First-principles data

Crystal	Space group	System	Method	Remark	Result	lab value
Li4Mn2As3	Imm2	double counting: fixed, bands: r2scan, kelvin: 600, wavelength: 5000	r2SCAN+DMFT at 600 K with no U on the anions and a fixed double counting	-	band gap in the paramagnetic state (DMFT optics) 0.0 eV; 5000 nm optical reflectivity within DMFT 71 %; α(5000 nm) from DMFT 14.3 per μm; conductivity spectral weight from 0 to 0.5 eV in DMFT, normalised to its band-theory value 45 %; solar-weighted absorptance of a smooth, flat surface from dynamical mean-field theory 63 %; visible light transmittance of a 10 nm metal film (DMFT) 48 %	-
orthorhombic CaFeB4 (calcium iron boride)	No. 55	double counting: fixed, bands: r2scan, kelvin: 600, wavelength: 5000	r2SCAN+DMFT at 600 K with a fixed double counting	-	band gap in the paramagnetic state (DMFT optics) 0.0 eV; 5000 nm optical reflectivity within DMFT 74 %; α(5000 nm) from DMFT 16.6 per μm; conductivity spectral weight from 0 to 0.5 eV in DMFT, normalised to its band-theory value 81 %; solar-weighted absorptance of a smooth, flat surface from dynamical mean-field theory 54 %; visible light transmittance of a 10 nm metal film (DMFT) 28 %	-
hexagonal Dy2Fe12As7 (dysprosium iron arsenide)	No. 174	double counting: fixed, bands: r2scan, kelvin: 600, wavelength: 5000	r2SCAN+DMFT at 600 K with no U on the anions and a fixed double counting	4f levels left out	band gap in the paramagnetic state (DMFT optics) 0.0 eV; 5000 nm optical reflectivity within DMFT 80 %; α(5000 nm) from DMFT 22.4 per μm; conductivity spectral weight from 0 to 0.5 eV in DMFT, normalised to its band-theory value 105 %; solar-weighted absorptance of a smooth, flat surface from dynamical mean-field theory 46 %; visible light transmittance of a 10 nm metal film (DMFT) 31 %	-
tetragonal Sr-La-Mn-Sn compound SrLa2Mn3Sn3	No. 129	double counting: fixed, bands: r2scan, kelvin: 600, wavelength: 5000	r2SCAN+DMFT at 600 K with a fixed double counting	-	band gap in the paramagnetic state (DMFT optics) 0.0 eV; 5000 nm optical reflectivity within DMFT 69 %; α(5000 nm) from DMFT 13.7 per μm; conductivity spectral weight from 0 to 0.5 eV in DMFT, normalised to its band-theory value 49 %; solar-weighted absorptance of a smooth, flat surface from dynamical mean-field theory 54 %; visible light transmittance of a 10 nm metal film (DMFT) 32 %	-
orthorhombic TiTaO4 (titanium tantalum oxide)	No. 65	double counting: following, bands: r2scan, kelvin: 600, wavelength: 5000	r2SCAN+DMFT at 600 K with no U on the anions	-	band gap in the paramagnetic state (DMFT optics) 0.0 eV; 5000 nm optical reflectivity within DMFT 92 %; α(5000 nm) from DMFT 28.5 per μm; conductivity spectral weight from 0 to 0.5 eV in DMFT, normalised to its band-theory value 72 %; solar-weighted absorptance of a smooth, flat surface from dynamical mean-field theory 73 %; visible light transmittance of a 10 nm metal film (DMFT) 90 %	-
tetragonal Mn4FeAs4 (manganese iron arsenide)	No. 87	double counting: fixed, bands: r2scan, kelvin: 600, wavelength: 5000	r2SCAN+DMFT at 600 K with no U on the anions and a fixed double counting	-	band gap in the paramagnetic state (DMFT optics) 0.0 eV; 5000 nm optical reflectivity within DMFT 78 %; α(5000 nm) from DMFT 20.8 per μm; conductivity spectral weight from 0 to 0.5 eV in DMFT, normalised to its band-theory value 107 %; solar-weighted absorptance of a smooth, flat surface from dynamical mean-field theory 45 %; visible light transmittance of a 10 nm metal film (DMFT) 27 %	-
Mg7Ti9N16	R-3m	double counting: following, bands: r2scan, kelvin: 600, wavelength: 5000	r2SCAN+DMFT at 600 K with no U on the anions	-	band gap in the paramagnetic state (DMFT optics) 0.0 eV; 5000 nm optical reflectivity within DMFT 86 %; solar-weighted absorptance of a smooth, flat surface from dynamical mean-field theory 71 %; visible light transmittance of a 10 nm metal film (DMFT) 66 %	-
tetragonal MnSi (manganese silicide)	No. 123	double counting: fixed, bands: r2scan, kelvin: 600, wavelength: 5000	r2SCAN+DMFT at 600 K with a fixed double counting	-	band gap in the paramagnetic state (DMFT optics) 0.0 eV; 5000 nm optical reflectivity within DMFT 96 %; α(5000 nm) from DMFT 54.1 per μm; conductivity spectral weight from 0 to 0.5 eV in DMFT, normalised to its band-theory value 77 %; solar-weighted absorptance of a smooth, flat surface from dynamical mean-field theory 43 %; visible light transmittance of a 10 nm metal film (DMFT) 27 %	MnSi (P213): band gap 0 eV (a metal, no gap)
tetragonal RuIr2O6 (ruthenium iridium oxide)	No. 136	double counting: following, bands: r2scan, kelvin: 600, wavelength: 633	r2SCAN+DMFT at 600 K with no U on the anions	-	band gap in the paramagnetic state (DMFT optics) 0.0 eV; 633 nm optical reflectivity within DMFT 37 %; α(633 nm) from DMFT 35.6 per μm; conductivity spectral weight from 0 to 0.5 eV in DMFT, normalised to its band-theory value 102 %; DMFT solar absorptance of a flat metal surface 57 %; daylight transmittance at a film thickness of 10 nm from dynamical mean-field theory 74 %	-
orthorhombic TiVO4 (titanium vanadium oxide)	No. 65	double counting: following, bands: r2scan, kelvin: 600, wavelength: 5000	r2SCAN+DMFT at 600 K with no U on the anions	-	band gap in the paramagnetic state (DMFT optics) 0.0 eV; 5000 nm optical reflectivity within DMFT 85 %; α(5000 nm) from DMFT 19.6 per μm; conductivity spectral weight from 0 to 0.5 eV in DMFT, normalised to its band-theory value 54 %; DMFT solar absorptance of a flat metal surface 77 %; visible light transmittance of a 10 nm metal film (DMFT) 76 %	-
rhombohedral LiNi12O13 (lithium nickel oxide)	No. 148	u: 7.0, double counting: following, bands: r2scan, kelvin: 600, wavelength: 5000	r2SCAN+DMFT at 600 K with U = 7 eV and no U on the anions	-	band gap in the paramagnetic state (DMFT optics) 0.0 eV; 5000 nm optical reflectivity within DMFT 68 %; α(5000 nm) from DMFT 11.7 per μm; conductivity spectral weight from 0 to 0.5 eV in DMFT, normalised to its band-theory value 6 %; DMFT solar absorptance of a flat metal surface 84 %; visible light transmittance of a 10 nm metal film (DMFT) 84 %	-
cubic Hf4Co4SnSb3 (hafnium cobalt tin antimonide)	No. 215	double counting: fixed, bands: r2scan, kelvin: 600, wavelength: 5000	r2SCAN+DMFT at 600 K with no U on the anions and a fixed double counting	-	band gap in the paramagnetic state (DMFT optics) 0.0 eV; 5000 nm optical reflectivity within DMFT 84 %; α(5000 nm) from DMFT 19.8 per μm; conductivity spectral weight from 0 to 0.5 eV in DMFT, normalised to its band-theory value 85 %; solar-weighted absorptance of a smooth, flat surface from dynamical mean-field theory 58 %; visible light transmittance of a 10 nm metal film (DMFT) 21 %	-